Computed values

amorphous multicomponent oxide with In, Ga and Zn cations in a mole ratio of 2:1:2, Zn atom (bonded to 4 O at 1.90 to 2.10 Å), defect-free, quenched sample 5 / HSE06 on r2SCAN geometries (remark: such values missed their lab check; a learned potential made the glass) / ⁶⁷Zn C_Q 22.1 MHz
amorphous multicomponent oxide with In, Ga and Zn cations in a mole ratio of 10:1:1, O atom (bonded to 1 In, 1 Ga and 1 Zn; to 2 In, 1 Ga and 1 Zn without the defect; 2.88 Å from the defect) at an O vacancy holding two H (charge 0; as two H on metals; the missing O was bonded to 2 Ga and 1 Zn; nearest metals Ga at 1.6 Å, Ga at 2.1 Å, Zn at 2.1 Å, Ga at 3.2 Å and In at 3.5 Å) / LAK on r2SCAN geometries (remark: such values missed their lab check; a learned potential made the glass; includes a lasting rearrangement of the glass) / C_Q(¹⁷O) 5.29 MHz
amorphous InGaO_x (In/Ga = 1/2), O atom (bonded to 2 In and 2 Ga; 3.02 Å from the defect) at interstitial H (charge +1; as a hydroxyl; nearest metals Ga at 2.4 Å, In at 2.6 Å, In at 2.7 Å, In at 3.0 Å and Ga at 3.1 Å) / HSE06 on r2SCAN geometries (remark: such values missed their lab check; a learned potential made the glass) / C_Q(¹⁷O) 3.30 MHz
clean (110)-oriented In0.5Ga0.5As surface, N atom (bonded to 2 C and Si, and to In of the surface) of intact adsorbed SiMe3(NMe2), coverage 0.69 per nm² / r2SCAN+rVV10 (remark: the alloy is an ordered stand-in) / interatomic distance between bonded N and C atoms 1.48 Å / interatomic distance between bonded N and Si atoms 1.82 Å / adsorbate–surface N–In bond length 2.40 Å / vertical position with respect to the top non-H surface atom prior to adsorption 1.7 Å